Computed values

compound	system	method	remark	oxygen–silicon bond length [Å]	distance from surface O to the bonded V atom of the adsorbate [Å]
(101)-oriented α-cristobalite SiO2 with a single-silanol surface concentration of 4.9 × 10¹⁴ cm⁻²	surface O atom (bonded to Si, and to V of the adsorbate; 0.4 Å below the adsorbate-free surface's top heavy atom) beside the adsorbed product of the step O-VCl3* + H2O + H2O → O-VCl2(OH)* + HCl + H2O (earlier: VCl4 binds at O-H and loses Cl as HCl), coverage 0.61 per nm²	r2SCAN+rVV10	the product may have lower forms	1.65	1.73